Calculated properties

HSE run on Al2SbAs (P-4m2), Sn on As's site, an ordered alloy (remark: not checked against measurements) finished: maximum stable charge state = 0.00 e, q_min (lowest stable charge state) = -1 e
DD-RSH-CAM run on Aurivillius-phase strontium bismuth tantalate (Cmc2_1), Ga incorporated on the Sr sublattice (GaSr) (remark: this method missed its lab check) finished: maximum stable charge state = 1 e, q_min (lowest stable charge state) = -1 e
HSE run on monoclinic ordered Sc0.125Al0.875N (Cm), Nb incorporated on the Sc sublattice (NbSc), ordered alloy finished: maximum stable charge state = 2 e, q_min (lowest stable charge state) = -1 e
HSE run on cubic BAs (F-43m), Nb on B's site (remark: a charge may not be stable) finished: maximum stable charge state = 2 e, q_min (lowest stable charge state) = -2 e
DD-RSH-CAM run on LiNbO3-type lithium tantalate, Cd incorporated on the Li sublattice (CdLi) (remark: a further charge may be stable; this method missed its lab check) finished: maximum stable charge state = 1 e, q_min (lowest stable charge state) = 0.00 e
r2SCAN with HSE06 band edges run on cubic boron nitride (F-43m), Gd incorporated on the B sublattice (GdB) finished: maximum stable charge state = 2 e, q_min (lowest stable charge state) = 0.00 e
DD-RSH-CAM run on cubic ordered In0.25Al0.75As (P-43m), Sn incorporated on the Al sublattice (SnAl), ordered alloy (remark: a lower state may be missing; a further charge may be stable; this method missed its lab check) finished: maximum stable charge state = 1 e, q_min (lowest stable charge state) = -1 e
DD-RSH-CAM run on rhombohedral BaTiO3 (R3m), interstitial Ni (remark: a lower state may be missing; a further charge may be stable; this method missed its lab check) finished: maximum stable charge state = 4 e, q_min (lowest stable charge state) = 0.00 e